Nb$_{5}$Ru(110) in P4/mmm, #123, d$_{slab}$ = 6.8 Å; r2SCAN+D3(BJ); surface energy 2.92 J/m²
ordered TiSi$_{1.5}$Ge$_{0.5}$ in C2, #5; DFT (PBEsol); energy of formation -0.61 eV per atom
Ta$_{2}$RhAl$_{3}$ in P6$_{3}$/mmc, #194, Sc substituting for Ta, sublattice concentration 1/12; DFT (PBEsol); density of states within about 0.4 eV of the Fermi level 0.624 states/eV per atom
Zr$_{6}$AlGaSe$_{2}$ in Amm2, #38; optPBE-vdW; density of states within about 0.4 eV of the Fermi level 0.634 states/eV per atom; energy of mixing from Zr3AlSe and Zr3GaSe in the Cmcm structure 0.625 meV/atom
LaPdAuAg in R3m, (11-20) surface, 9.2 Å film; DFT (PBEsol); density of states within about 0.2 eV of the Fermi level 0.514 states/eV per atom
K$_{4}$W$_{2}$OCl$_{10}$ in Fmmm, #69, S substituting for Cl (3-fold site), sublattice concentration 1/20; DFT (r2SCAN); lattice constant a 10.20 Å; lattice constant b 9.802 Å; lattice constant c 17.78 Å; mean distance from the doped site to its nearest neighbour 2.151 Å; change in volume per atom 0.542 %
SnPO3F in P21/c, sheet, 1 layer; rVV10; energy of formation -2.12 eV per atom
MgNb$_{2}$Ir$_{2}$ in P4/mbm, #127, W substituting for Nb, sublattice concentration 1/12; vdW-DF3-opt2 (remark: doubtful: it includes the strain energy of another functional's geometry); substitution energy 0.87 eV